DFT results

Compound & Symmetry & Theory & Remark & Result \\
\hline
Sr6CN2Se & P4/mmm & PBE & - & lowest optical phonon at the zone centre (negative if imaginary) -159.8 cm⁻¹ \\
K$_3$Cl$_2$Br & I4/mmm & PBE+D3(BJ) & without LO-TO splitting & top optical phonon 150 cm-1 \\